First-principles data

Crystal, Symmetry, System, Theory, Remark, Result
cubic perovskite SrSiO3, -, "Er_Sr, 1 in every 8 substituted", AM05+U, doubtful, net magnetic moment of the simulation cell (spin only) 2.577 μB; maximum local spin moment 2.570 μB
CaLaPt4In2, P-6m2, "Fe substituting for Pt (next to 3 Ca, 3 In, 1 La and 4 Pt), 1 in 16", rev-vdW-DF2, doubtful, net magnetic moment of the simulation cell (spin only) 1.926 μB
Ba1 Co1 H6 Na1, #216, "Y_Ba, 1 in every 4 substituted", mTASK, doubtful, net magnetic moment of the simulation cell (spin only) 1 μB
2H-CuAlO2, -, "Ru_Al, 12.5% Ru doping", PBEsol+SOC, -, net magnetic moment of the simulation cell (spin only) 0.929 μB; maximum local spin moment 0.671 μB; magnitude of the largest atomic orbital magnetic moment 0.011 μB
TiClI2, Cmcm, "neutral I vacancy, 32-atom cell", optB88-vdW, "doubtful: the moment doesn't fit the electron count, so bands are partly filled on this k-mesh", net magnetic moment of the simulation cell (spin only) 4.5 μB; maximum local spin moment 0.951 μB
Cd1 Mg1 Se3 Zn1, #156, "P_Se (next to 1 Cd and 3 Mg), 1 in every 12 substituted", PBEsol+D3(BJ), "doubtful: the moment doesn't fit the electron count, so bands are partly filled on this k-mesh", net magnetic moment of the simulation cell (spin only) 0.615 μB; maximum local spin moment 0.152 μB
rhombohedral As2Te3, -, "Mn_As, 1 in every 14 substituted", DFT (r2SCAN), -, net magnetic moment of the simulation cell (spin only) 4 μB; maximum local spin moment 4.176 μB
Al5 Cu1 Ni6, #71, "Fe_Ni (next to 6 Al, 2 Cu and 6 Ni), 16.7% Fe doping", TM, doubtful, net magnetic moment of the simulation cell (spin only) 1.245 μB; maximum local spin moment 1.196 μB
Fe1 Ga3, #136, "Mn_Ga (3-fold site), 1 in every 24 substituted", DFT (r2SCAN), doubtful, net magnetic moment of the simulation cell (spin only) 6 μB; maximum local spin moment 4.008 μB
TiMnIrSn, F-43m, "neutral Ir-on-Sn antisite, 32-atom cell", DFT (LDA), doubtful, net magnetic moment of the simulation cell (spin only) 0.003 μB; maximum local spin moment 0.000 μB
Ba1 I1 Pb1, -, "neutral Vac_Pb in a sheet, 24 atoms per supercell", hybrid DFT (HSE06), doubtful, net magnetic moment of the simulation cell (spin only) 2 μB
scheelite SrWO4, I41/a, "Ir substituting for W, 1 in 4", DFT (r2SCAN), -, net magnetic moment of the simulation cell (spin only) 1 μB; maximum local spin moment 0.447 μB
tetragonal SrHfO3, -, "Bi_Hf, 1 in every 8 substituted", DFT (PBEsol), doubtful, net magnetic moment of the simulation cell (spin only) 0.110 μB; maximum local spin moment 0.018 μB
O8 V2 Zn3, #64, "Ag_V, 1 in every 4 substituted", SCAN+rVV10, -, net magnetic moment of the simulation cell (spin only) 4 μB; maximum local spin moment 0.729 μB
MgTa2O6, P42/mnm, "Au substituting for Mg, 1 in 4", DFT (r2SCAN), -, net magnetic moment of the simulation cell (spin only) 1 μB; maximum local spin moment 0.535 μB
Gd2Sn2O7, Fd-3m, "Ge substituting for Sn, 1 in 8", DFT (PBEsol), -, net magnetic moment of the simulation cell (spin only) 56 μB; maximum local spin moment 6.857 μB
Zn2SnSiN4, I-4, "Bi substituting for Sn, 1 in 5", TASK, -, net magnetic moment of the simulation cell (spin only) 1 μB; maximum local spin moment 0.103 μB
La1 Lu1 Nb2 O8, #3, "F_O (site 1 of 4), 1 in every 16 substituted", DFT (r2SCAN), doubtful: two programs disagree under PBEsol, net magnetic moment of the simulation cell (spin only) 1 μB; maximum local spin moment 0.348 μB
orthorhombic SiS2, #72, "C_S, 1 in every 24 substituted", r²SCAN+D3(BJ)-ATM, -, net magnetic moment of the simulation cell (spin only) 2 μB; maximum local spin moment 1.001 μB
Ca1 Fe1 O1 Se1, #4, "neutral Vac_Se, 32 atoms per supercell", rev-vdW-DF2+U, -, net magnetic moment of the simulation cell (spin only) 0.000 μB; maximum local spin moment 3.589 μB
HfV2O7, Pa-3, "La substituting for Hf, 1 in 4", DFT (PBEsol), -, net magnetic moment of the simulation cell (spin only) 1 μB; maximum local spin moment 0.047 μB
GaAl2P3, P3m1, "neutral P vacancy (next to 1 Al and 3 Ga), 24-atom cell", DFT (PBEsol), "doubtful: the moment doesn't fit the electron count, so bands are partly filled on this k-mesh", net magnetic moment of the simulation cell (spin only) 0.554 μB; maximum local spin moment 0.049 μB
Ge3 In2 Mg3 N8, #81, "Al_Ge (site 2 of 2), 1 in every 6 substituted", hybrid DFT (HSE06), -, net magnetic moment of the simulation cell (spin only) 1 μB
Bi2 Mn1 O6 Zn1, #146, "neutral Vac_O (3-fold site), 30 atoms per supercell", DFT (r2SCAN), -, net magnetic moment of the simulation cell (spin only) 9 μB; maximum local spin moment 3.142 μB
GaAl3AsSb3, P3m1, "neutral Sb vacancy (site 3 of 3), 32-atom cell", B1WC, -, net magnetic moment of the simulation cell (spin only) 1 μB; maximum local spin moment 0.064 μB
F4 K1 Na1 O2 W1, #129, "N_O (site 1 of 2), 25% N doping", DD-RSH-CAM, -, net magnetic moment of the simulation cell (spin only) 1 μB; maximum local spin moment 0.701 μB
low-pressure Mg3BN3, -, "W_Mg (3-fold site), 1 in every 24 substituted", DFT (PBEsol), "doubtful: the moment doesn't fit the electron count, so bands are partly filled on this k-mesh", net magnetic moment of the simulation cell (spin only) 1.019 μB; maximum local spin moment 0.479 μB
Al7 Ga1 N8, #38, "neutral Vac_Al (site 1 of 5), 48 atoms per supercell", DFT (PBEsol), doubtful, net magnetic moment of the simulation cell (spin only) 0.387 μB; maximum local spin moment 0.040 μB
Fe1 La2 Li1 O6, #148, "Ga_Fe, 1 in every 4 substituted", PBEsol+SOC, not the ground state, net magnetic moment of the simulation cell (spin only) 7.052 μB; maximum local spin moment 2.287 μB; magnitude of the largest atomic orbital magnetic moment 0.001 μB
Cu1 O14 S2 Te2 Y2, #2, "Al_S, 1 in every 6 substituted", DFT (PBEsol), -, net magnetic moment of the simulation cell (spin only) 0.000 μB; maximum local spin moment 0.000 μB
Br4 K2 Pt1, #123, "Se_Br, 1 in every 16 substituted", DFT (PBEsol), -, net magnetic moment of the simulation cell (spin only) 1 μB
As1 Cl1 Te1, -, "neutral Vac_Cl in a sheet, 36 atoms per supercell", DFT (r2SCAN), -, net magnetic moment of the simulation cell (spin only) 1 μB; maximum local spin moment 0.086 μB